Cd4GeSiO8 in #10, +2.4% biaxial strain in the (010) plane
functional: MGGAC
direction-averaged hole mass m_h (harmonic mean): 1.672 m0

LaGe in #194, started as wurtzite
functional: BEEF-vdW
density of states within about 0.2 eV of the Fermi energy: 1.722 states/eV per atom